Calculated properties

According to r2SCAN, orthorhombic Fe2 Hf1 Si2 (No. 57) has a plasma energy ħω_p of 1.63 eV, an rms electron group velocity at E$_F$ of 1.63 ×10⁵ m/s, a ρλ of 32.2 ×10⁻¹⁶ Ω m², a lowest plasma frequency ω$_p$ of 1.35 eV, a maximum plasma energy ħω_p of 1.80 eV and a ρλ product along the best axis of 26.1 ×10⁻¹⁶ Ω m². At the r2SCAN level, orthorhombic C1 Mn3 (No. 63) shows a plasma energy ħω_p of 2.97 eV, an rms electron group velocity at E$_F$ of 2.46 ×10⁵ m/s, a ρλ of 15.2 ×10⁻¹⁶ Ω m², a lowest plasma frequency ω$_p$ of 2.42 eV, a maximum plasma energy ħω_p of 3.30 eV and a ρλ product along the best axis of 12.7 ×10⁻¹⁶ Ω m². At the r2SCAN level, orthorhombic Cu3 Mn1 S4 (No. 31) shows a plasma energy ħω_p of 1.78 eV, an rms electron group velocity at E$_F$ of 2.30 ×10⁵ m/s, a ρλ of 39.6 ×10⁻¹⁶ Ω m², a lowest plasma frequency ω$_p$ of 1.26 eV, a maximum plasma energy ħω_p of 2.18 eV and a ρλ product along the best axis of 29.1 ×10⁻¹⁶ Ω m². According to r²SCAN+rVV10, monoclinic Pt1 S2 Te3 Y6 (No. 12) has a plasma energy ħω_p of 1.90 eV, an rms electron group velocity at E$_F$ of 3.31 ×10⁵ m/s, a ρλ of 47.2 ×10⁻¹⁶ Ω m², a lowest plasma frequency ω$_p$ of 1.76 eV, a maximum plasma energy ħω_p of 2.13 eV and a ρλ product along the best axis of 37.5 ×10⁻¹⁶ Ω m². At the r2SCAN level, hexagonal Mn1 S8 Ta3 (No. 186) shows a plasma energy ħω_p of 2.42 eV, an rms electron group velocity at E$_F$ of 3.87 ×10⁵ m/s, a ρλ of 35.1 ×10⁻¹⁶ Ω m², a lowest plasma frequency ω$_p$ of 0.73 eV, a maximum plasma energy ħω_p of 2.92 eV and a ρλ product along the best axis of 24.7 ×10⁻¹⁶ Ω m². According to r²SCAN+U, monoclinic Co3 O7 Ra2 Y1 (No. 10) has a plasma energy ħω_p of 2.12 eV, an rms electron group velocity at E$_F$ of 5.98 ×10⁵ m/s, a ρλ of 65.5 ×10⁻¹⁶ Ω m², a lowest plasma frequency ω$_p$ of 0.07 eV, a maximum plasma energy ħω_p of 3.05 eV and a ρλ product along the best axis of 31.8 ×10⁻¹⁶ Ω m². According to r2SCAN, cubic Al4 Cu4 La3 (No. 217) has a plasma energy ħω_p of 2.18 eV, an rms electron group velocity at E$_F$ of 2.53 ×10⁵ m/s and a ρλ of 27.9 ×10⁻¹⁶ Ω m². According to r2SCAN, orthorhombic Sn3 Sr2 Zn1 (No. 25) has a plasma energy ħω_p of 3.61 eV, an rms electron group velocity at E$_F$ of 6.24 ×10⁵ m/s, a ρλ of 24.7 ×10⁻¹⁶ Ω m², a lowest plasma frequency ω$_p$ of 2.79 eV, a maximum plasma energy ħω_p of 4.33 eV and a ρλ product along the best axis of 17.9 ×10⁻¹⁶ Ω m². According to r2SCAN, hexagonal Ga4 Ge2 In3 (No. 189) has a plasma energy ħω_p of 6.30 eV, an rms electron group velocity at E$_F$ of 9.98 ×10⁵ m/s, a ρλ of 13.1 ×10⁻¹⁶ Ω m², a lowest plasma frequency ω$_p$ of 6.12 eV, a maximum plasma energy ħω_p of 6.66 eV and a ρλ product along the best axis of 11.9 ×10⁻¹⁶ Ω m². At the r2SCAN level, monoclinic Fe3 Mn7 (No. 4) shows a plasma energy ħω_p of 1.47 eV, an rms electron group velocity at E$_F$ of 1.26 ×10⁵ m/s, a ρλ of 33.6 ×10⁻¹⁶ Ω m², a lowest plasma frequency ω$_p$ of 1.32 eV, a maximum plasma energy ħω_p of 1.61 eV and a ρλ product along the best axis of 27.9 ×10⁻¹⁶ Ω m². According to r2SCAN, orthorhombic Au3 Ba1 P1 (No. 63) has a plasma energy ħω_p of 3.24 eV, an rms electron group velocity at E$_F$ of 4.70 ×10⁵ m/s, a ρλ of 23.2 ×10⁻¹⁶ Ω m², a lowest plasma frequency ω$_p$ of 3.09 eV, a maximum plasma energy ħω_p of 3.44 eV and a ρλ product along the best axis of 19.8 ×10⁻¹⁶ Ω m². According to r2SCAN, tetragonal Au2 In2 La1 (No. 129) has a plasma energy ħω_p of 4.83 eV, an rms electron group velocity at E$_F$ of 6.26 ×10⁵ m/s, a ρλ of 14.3 ×10⁻¹⁶ Ω m², a lowest plasma frequency ω$_p$ of 4.26 eV, a maximum plasma energy ħω_p of 5.08 eV and a ρλ product along the best axis of 12.7 ×10⁻¹⁶ Ω m². At the r2SCAN level, monoclinic Al1 Ga6 Pd1 (No. 12) shows a plasma energy ħω_p of 6.06 eV, an rms electron group velocity at E$_F$ of 9.06 ×10⁵ m/s, a ρλ of 13.0 ×10⁻¹⁶ Ω m², a lowest plasma frequency ω$_p$ of 5.05 eV, a maximum plasma energy ħω_p of 7.56 eV and a ρλ product along the best axis of 9.51 ×10⁻¹⁶ Ω m². According to r²SCAN+rVV10, triclinic C$_{28}$H$_{12}$F$_2$I$_2$N$_4$S$_{12}$ (No. 2) has a plasma energy ħω_p of 0.73 eV, an rms electron group velocity at E$_F$ of 1.68 ×10⁵ m/s, a ρλ of 161 ×10⁻¹⁶ Ω m², a lowest plasma frequency ω$_p$ of 0.21 eV, a maximum plasma energy ħω_p of 1.11 eV and a ρλ product along the best axis of 74.1 ×10⁻¹⁶ Ω m². At the r2SCAN level, orthorhombic Au1 Ta2 (No. 69) shows a plasma energy ħω_p of 5.81 eV, an rms electron group velocity at E$_F$ of 6.41 ×10⁵ m/s, a ρλ of 9.87 ×10⁻¹⁶ Ω m², a lowest plasma frequency ω$_p$ of 4.63 eV, a maximum plasma energy ħω_p of 6.40 eV and a ρλ product along the best axis of 8.09 ×10⁻¹⁶ Ω m². At the r2SCAN level, monoclinic As1 Be1 Zr2 (No. 11) shows a plasma energy ħω_p of 3.76 eV, an rms electron group velocity at E$_F$ of 4.46 ×10⁵ m/s, a ρλ of 16.4 ×10⁻¹⁶ Ω m², a lowest plasma frequency ω$_p$ of 2.65 eV, a maximum plasma energy ħω_p of 4.94 eV and a ρλ product along the best axis of 9.94 ×10⁻¹⁶ Ω m². At the r2SCAN level, tetragonal Al1 In5 (No. 140) shows a plasma energy ħω_p of 7.11 eV, an rms electron group velocity at E$_F$ of 10.6 ×10⁵ m/s, a ρλ of 10.9 ×10⁻¹⁶ Ω m², a lowest plasma frequency ω$_p$ of 6.61 eV, a maximum plasma energy ħω_p of 8.01 eV and a ρλ product along the best axis of 9.18 ×10⁻¹⁶ Ω m². At the r2SCAN level, CaMg14Si (Amm2) shows a plasma energy ħω_p of 4.30 eV, an rms electron group velocity at E$_F$ of 6.15 ×10⁵ m/s, a ρλ of 17.5 ×10⁻¹⁶ Ω m², a lowest plasma frequency ω$_p$ of 3.99 eV, a maximum plasma energy ħω_p of 4.54 eV and a ρλ product along the best axis of 16.2 ×10⁻¹⁶ Ω m². According to r²SCAN+rVV10, CaLa3N (Pm-3m) has a plasma energy ħω_p of 4.08 eV, an rms electron group velocity at E$_F$ of 4.07 ×10⁵ m/s and a ρλ of 12.9 ×10⁻¹⁶ Ω m². According to r²SCAN+rVV10, Ba4GaBi4 (P42/nmc) has a plasma energy ħω_p of 1.84 eV, an rms electron group velocity at E$_F$ of 3.21 ×10⁵ m/s, a ρλ of 48.3 ×10⁻¹⁶ Ω m², a lowest plasma frequency ω$_p$ of 1.77 eV, a maximum plasma energy ħω_p of 1.87 eV and a ρλ product along the best axis of 46.5 ×10⁻¹⁶ Ω m². According to r2SCAN, trigonal Cu2 P2 Zr1 (No. 164) has a plasma energy ħω_p of 2.76 eV, an rms electron group velocity at E$_F$ of 6.35 ×10⁵ m/s, a ρλ of 42.5 ×10⁻¹⁶ Ω m², a lowest plasma frequency ω$_p$ of 2.50 eV, a maximum plasma energy ħω_p of 3.21 eV and a ρλ product along the best axis of 31.8 ×10⁻¹⁶ Ω m². At the r2SCAN level, tetragonal Ag1 Mg6 Rh1 (No. 139) shows a plasma energy ħω_p of 5.86 eV, an rms electron group velocity at E$_F$ of 8.87 ×10⁵ m/s, a ρλ of 13.3 ×10⁻¹⁶ Ω m², a lowest plasma frequency ω$_p$ of 4.15 eV, a maximum plasma energy ħω_p of 6.54 eV and a ρλ product along the best axis of 10.8 ×10⁻¹⁶ Ω m². At the r2SCAN level, rhombohedral C3 O1 S4 Y8 (No. 166) shows a plasma energy ħω_p of 3.82 eV, an rms electron group velocity at E$_F$ of 7.12 ×10⁵ m/s, a ρλ of 24.2 ×10⁻¹⁶ Ω m², a lowest plasma frequency ω$_p$ of 3.72 eV, a maximum plasma energy ħω_p of 3.87 eV and a ρλ product along the best axis of 23.9 ×10⁻¹⁶ Ω m². According to r2SCAN, La3Rh4Ge4 (Immm) has a plasma energy ħω_p of 2.81 eV, an rms electron group velocity at E$_F$ of 3.52 ×10⁵ m/s, a ρλ of 23.4 ×10⁻¹⁶ Ω m², a lowest plasma frequency ω$_p$ of 1.87 eV, a maximum plasma energy ħω_p of 3.30 eV and a ρλ product along the best axis of 16.7 ×10⁻¹⁶ Ω m².